* fluorinated monoclinic HfO2(-111), with 18.3 F per nm², then modified (O replaced by 2 F: 2.3 per nm²), recoil ejection of HfF4 from the surface, whole HfF₄ group kicked away from the surface along its normal, ligands shared with neighbours included, 3 Hf-F and 2 F-Hf surface bonds, Hf 1.52 Å below the topmost atom, 1.31 nm² slab cell at 0 K: r²SCAN molecular dynamics (remark: not checked against measurements) residual outward E_trans of escaped HfF₄ (est., E_recoil = 15.18 eV) 5.11 eV